{"compound": "inward F transport at the δ-Ni2Si(100) surface terminated by Ni", "system": "axes b < a < c, 1.9 F atoms/nm², from its most stable site on the surface to that up to 2.15 Å deep", "method": "rev-vdW-DF2", "remark": "not checked against measurements; the saddle leads to a state with a displaced host atom", "overall ΔE‡ (no ZPE correction) [eV]": 3.69}